Calculated properties

According to RPBE on rescaled r²SCAN geometries, the Cl-F pair (Cl off-centre on a vacant Ru site and F off-centre on a vacant Ru site) in Ru (space group P63/mmc) (96-site supercell, 4.37 Å apart, on lattice sites 4.27 Å apart, sharing no host neighbours, Cl beside 3 Ru, F beside 3 Ru) (remark: the same calculation in r2SCAN missed its lab check on indium's pairs in Cu and Ag; may include binding to the vacancies beside the guests) has a binding energy (positive for attraction) of 0.027 eV.
According to PBEsol on rescaled r²SCAN geometries, the substitutional-interstitial Ir-C pair (Ir on the Cu site) in copper (space group Fm3̄m) (supercell of 108 sites, pair distance 1.89 Å, 4 shared host neighbours, C with 5 neighbouring Cu) (remark: not checked against measurements) has a binding energy (positive for attraction) of 0.496 eV.
According to RPBE on rescaled r²SCAN geometries, the substitutional-interstitial Ru-N pair (Ru on the Mo site) in molybdenum (space group Im3̄m) (108-atom host supercell, defects separated by 1.93 Å, no host atom adjacent to both, 5 molybdenum atoms next to the nitrogen) (remark: not checked against measurements; the interaction reaches far, so further shells and periodic images may matter) has a binding energy (positive for attraction) of 0.194 eV.
According to RPBE on rescaled r²SCAN geometries, the complex formed by two interstitial carbon atoms in ruthenium aluminide (space group Pm3̄m) (CsCl structure type, 108-site supercell model, r = 3.06 Å, 2 common host neighbors, both C atoms next to 2 Al and 4 Ru) (remark: not checked against measurements) has a binding energy (positive for attraction) of -0.196 eV.